DFT results

Task: estimate the HSE06 result for Ba3Sc2ZrO9 (P-3m1).
Answer: sizes of the largest moments within atomic spheres (O) 0.44 μB

Q: What does r2SCAN give for Al1 Pt5 Zr1 (P4/mmm)?
A: The quadrupole coupling size (Al) is 0.689 MHz and the highest NQR line (Al) is 0.207 MHz.

Q: What does r²SCAN+U shifted to the HSE06 gap give for H3 Ni1 O7 S1 Y1 (Pnma)?
A: The onset of direct absorption at 1 per μm is 5.82 eV, the theoretical onset above band gap is 0.12 eV, the onset of direct absorption at 10 per μm is 7.16 eV, the direct absorption at 589 nm is 0.00 per μm and the efficiency of an ideal solar cell 0.5 μm thick by direct absorption is 0.0 %.

Q: What does r2SCAN give for Cs2NaInI4 (P2/m)?
A: The r2SCAN gap without the coupling is 2.97 eV.

Task: estimate the r2SCAN result for Al7 Ga4 Zn1 (P3̄m1).
Answer: energy of formation 0.07 eV/atom

Task: estimate the r²SCAN+U result for Am1 Cu1 O6 Ra2 (I4/mmm).
Answer: volume 15.2 Å³/atom

Task: estimate the r²SCAN+rVV10 result for Cl6 K1 Np1 (R3̄).
Answer: mean electron mass 9.20 m_e

Q: What does r²SCAN+U+rVV10 give for Pb2Cu3O2(NO3)2(SeO3)2 (Cmc21)?
A: The mean Bader basin volume (Pb) is 21.5 Å³, the mean Bader basin volume (Cu) is 13.3 Å³, the mean Bader basin volume (N) is 5.9 Å³, the mean Bader basin volume (Se) is 14.4 Å³ and the mean Bader basin volume (O) is 14.3 Å³.

Task: estimate the r2SCAN result for O1 Pd1 Sc2 Zr1 (P4/mmm).
Answer: colour CIELAB (L*) 78, colour CIELAB (a*) -9, colour CIELAB (b*) 5 and colour CIELAB (C*) 10

Task: estimate the r2SCAN result for Cs6O2Te (P31m).
Answer: r2SCAN gap without the coupling 1.93 eV

Q: What does r2SCAN give for F3 K1 O2 W1 (Imma)?
A: The electrons per atom (filled shells, K 3p) is 6.0, the band centre from the valence band top (filled shells, K 3p) is -11.07 eV, the electrons per atom (filled shells, W 5d) is 3.0, the band centre from the valence band top (filled shells, W 5d) is -3.99 eV, the electrons per atom (filled shells, O 2p) is 4.7 and the band centre from the valence band top (filled shells, O 2p) is -1.76 eV.

Task: estimate the r2SCAN result for P4 Pd4 Ti3 (Pm).
Answer: reflectance (450 nm) 49 %, reflectance (550 nm) 52 %, reflectance (633 nm) 53 % and reflectance (650 nm) 53 %

Q: What does r²SCAN+U give for F8 Na2 Sr1 W1 (Pmmm)?
A: The electron density of states mass is 4.0 m_e, the effective density of conduction states at 300 K is 2e+20 per cm³, the distance to the next conduction band of its spin is 1.49 eV, the distance to the conduction bottom of the other spin is 0.83 eV, the hole mass is 5.4 m_e and the hole density of states mass is 3.8 m_e.

Q: What does r2SCAN give for CaMg3 (Cmcm)?
A: The absorption of a small sphere in water (400 to 700 nm) is 23 μm²/μm³ and the absorption of a small sphere in water (700 to 1350 nm) is 2.3 μm²/μm³.

Task: estimate the r2SCAN result for ScZr2TiCo2 (Ibam).
Answer: mean Bader charge (Sc) 1.29 e, mean Bader charge (Zr) 1.08 e, mean Bader charge (Ti) 1.03 e and mean Bader charge (Co) -2.25 e

Task: estimate the r2SCAN result for Au6 Hf1 Sc5 (Immm).
Answer: plasma frequency 4.14 eV, rms Fermi velocity 4.53 ×10⁵ m/s, resistivity times mean free path 14.1 ×10⁻¹⁶ Ω m², lowest plasma frequency 3.42 eV, highest plasma frequency 4.55 eV and resistivity times mean free path along best axis 12.6 ×10⁻¹⁶ Ω m²

Q: What does r²SCAN+rVV10 give for Fe1 Pu1 Rb1 Se3 (P2₁/m)?
A: The energy of formation is -1.32 eV/atom.

Task: estimate the r2SCAN result for Ge1 Mn6 V1 (P4/mmm).
Answer: wavelength (dip in reflectance) 500 nm and reflectance (dip in reflectance) 41 %

Task: estimate the r²SCAN shifted to the HSE06 gap result for Cd1 Ge1 O5 Sn1 (C2/c).
Answer: onset of direct absorption at 1 per μm 3.83 eV, theoretical onset above band gap 0.36 eV, onset of direct absorption at 10 per μm 4.93 eV, direct absorption at 589 nm 0.00 per μm and efficiency of an ideal solar cell 0.5 μm thick by direct absorption 0.3 %

Task: estimate the r²SCAN+rVV10 result for Br4 Ca1 (P1̄).
Answer: electrons per atom (filled shells, Br 4p) 5.4 and band centre from the valence band top (filled shells, Br 4p) -1.73 eV

Measurements on W (Pm-3n) find a band gap of 0 eV (β, a metal, no gap).
Q: What does r2SCAN give for A15 tungsten?
A: The theoretical band gap with spin-orbit coupling is 0.00 eV.

Task: estimate the r²SCAN+rVV10 result for Rb1 Sc1 Se4 (P4/nbm).
Answer: volume 25.8 Å³/atom

Q: What does r2SCAN give for C4 Nb6 Rh1 (Cmcm)?
A: The absorption of a small sphere in water (400 to 700 nm) is 14 μm²/μm³ and the absorption of a small sphere in water (700 to 1350 nm) is 4.5 μm²/μm³.

Task: estimate the r2SCAN result for BaAgZnGa2 (I-4m2).
Answer: energy of formation -0.35 eV/atom